Formula, Symmetry, Case, Method, Result
trigonal ordered InSe0.5S0.5, "P-3m1, No. 164", "freestanding sheet, 2 monolayers", PBE+D3(BJ), mean distance to the closest neighbouring atom 2.593 Å; thickness between the outermost atoms 13.59 Å; mean layer spacing 8.404 Å
In3NP2, P3m1, "(11-20) surface, 5.9 Å film", r2SCAN, mean distance to the closest neighbouring atom 2.321 Å; slab thickness d between the centres of the outermost atoms 4.706 Å; smallest interatomic separation 2.073 Å
rhombohedral potassium zinc arsenide K4ZnAs2 (11-20), "R-3m, No. 166", 8.5 Å thick, PBEsol, mean distance to the closest neighbouring atom 2.821 Å; slab thickness d between the centres of the outermost atoms 5.759 Å; smallest interatomic separation 2.286 Å
rhombohedral FeCo2Ni4 intermetallic, "R-3m, No. 166", "(11-20) surface, 4.9 Å thick", PBEsol, mean distance to the closest neighbouring atom 2.366 Å; slab thickness d between the centres of the outermost atoms 3.700 Å; smallest interatomic separation 2.350 Å
δ-Ni2Al3, P-3m1, "(10-10) surface, 10.5 Å film", PBE, mean distance to the closest neighbouring atom 2.408 Å; slab thickness d between the centres of the outermost atoms 9.140 Å; smallest interatomic separation 2.338 Å
NiTeSe, P3m1, "(11-20) surface, 7.4 Å film", PBEsol, mean distance to the closest neighbouring atom 2.365 Å; slab thickness d between the centres of the outermost atoms 5.840 Å; smallest interatomic separation 2.293 Å
trigonal ZrV2CN2 (11-20), "P3m1, No. 156", 9.1 Å thick, PBEsol, mean distance to the closest neighbouring atom 1.973 Å; slab thickness d between the centres of the outermost atoms 7.776 Å; smallest interatomic separation 1.769 Å
monoclinic ordered MgSe0.75Te0.25 (010), "Cm, No. 8", 4.3 Å thick, PBEsol, mean distance to the closest neighbouring atom 2.526 Å; slab thickness d between the centres of the outermost atoms 3.198 Å; smallest interatomic separation 2.493 Å
monoclinic tantalum vanadium oxide TaVO5 (010), "P21/m, No. 11", 9.3 Å thick, PBEsol, mean distance to the closest neighbouring atom 1.791 Å; slab thickness d between the centres of the outermost atoms 8.541 Å; smallest interatomic separation 1.593 Å
Ti2NbN3, P-3m1, "(10-10) surface, 5.2 Å film", PBEsol, mean distance to the closest neighbouring atom 1.958 Å; slab thickness d between the centres of the outermost atoms 4.310 Å; smallest interatomic separation 1.917 Å
monoclinic PdNi5 intermetallic, "P2/m, No. 10", "(001) surface, 18.3 Å thick", PBEsol, mean distance to the closest neighbouring atom 2.457 Å; slab thickness d between the centres of the outermost atoms 16.37 Å; smallest interatomic separation 2.423 Å
B27 TiSi (010), -, 3.6 Å thick, LDA, mean distance to the closest neighbouring atom 2.455 Å; slab thickness d between the centres of the outermost atoms 2.082 Å; smallest interatomic separation 2.370 Å